First-principles data

formula & symmetry & theory & hole effective mass (harmonic mean over directions) [mₑ] & excess enthalpy over a mechanical mixture of Cm InGa$_3$O$_6$ and Cm InAl$_3$O$_6$ [meV per atom] \\
\hline
ordered In$_{0.5}$Al$_{0.5}$GaO$_3$ & No. 8 & PBE & 3.013 & 4.823 \\